Calculated properties

PET-OMat-S (machine-learned potential) predicts that MoTi5CrN7 (space group R3m) has a lowest optical phonon frequency at Γ (imaginary shown as negative) of 84.34 cm-1.
r²SCAN+D3(BJ) predicts that C18H8N4O2 (space group P21/c) (under 1 GPa pressure) has a lowest optical phonon frequency at Γ (imaginary shown as negative) of 33.47 cm-1.
PBEsol predicts that WTaN2 (space group P-6m2) ((0001) plane strained biaxially by -3.6%) has a lowest optical phonon frequency at Γ (imaginary shown as negative) of 141.9 cm-1.
HSE06 predicts that ordered Mg0.5Zn1.5LaAl2 (space group P-4m2) has a lowest optical phonon frequency at Γ (imaginary shown as negative) of 76.18 cm-1.
PET-OMat-S (machine-learned potential) predicts that AlCo3Mo2 (space group P4/mmm) has a lowest optical phonon frequency at Γ (imaginary shown as negative) of 114.5 cm-1.
PBEsol predicts that Zr2MoGe2 (space group P4/mbm) has a lowest optical phonon frequency at Γ (imaginary shown as negative) of 70.50 cm-1.
PBEsol gives Al3Rh5 (space group Cmmm) a lowest optical phonon frequency at Γ (imaginary shown as negative) of -40.47 cm-1.
SevenNet-l3i5 (machine-learned potential) predicts that ordered Ba0.5Sr0.5In2O4 (space group P-31m) has a lowest optical phonon frequency at Γ (imaginary shown as negative) of -145.8 cm-1.
PBEsol gives NbNO5 (space group P4/nmm) a lowest optical phonon frequency at Γ (imaginary shown as negative) of -94.29 cm-1, a direction-averaged optical dielectric constant of 5.641, a static refractive index n(0) averaged over directions of 2.375 and a signed birefringence (n_ε − n_ω) of 0.149.
PET-OMat-S (machine-learned potential) predicts that ZnNiY2O6 (space group C2/m) has a lowest optical phonon frequency at Γ (imaginary shown as negative) of 56.13 cm-1.
LDA gives RhLiSe2 (space group R-3m) a lowest optical phonon frequency at Γ (imaginary shown as negative) of 165.3 cm-1.
SevenNet-0 (machine-learned potential) gives Ir3CuAl3 (space group R3m) a lowest optical phonon frequency at Γ (imaginary shown as negative) of 38.50 cm-1.
MACE-MPA-0 (machine-learned potential) predicts that PdRuMn6 (space group Pm-3) (remark: not the ground state) has a lowest optical phonon frequency at Γ (imaginary shown as negative) of 79.62 cm-1.
PBEsol gives AgAcSO6 (space group P312) a lowest optical phonon frequency at Γ (imaginary shown as negative) of -165.5 cm-1, a reflectance at 589 nm of 33.55 %, an index of refraction n for 589 nm light of 0.943, an extinction coefficient at 589 nm of 1.379, an index of refraction n for 193 nm light of 2.106 and an extinction coefficient at 193 nm of 0.436.
SevenNet-l3i5 (machine-learned potential) predicts that Bi2RuLiO6 (space group R3) (remark: not the ground state) has a lowest optical phonon frequency at Γ (imaginary shown as negative) of 77.06 cm-1.
MACE-MPA-0 (machine-learned potential) predicts that RuMnLuGe2 (space group I-4m2) has a lowest optical phonon frequency at Γ (imaginary shown as negative) of 41.96 cm-1.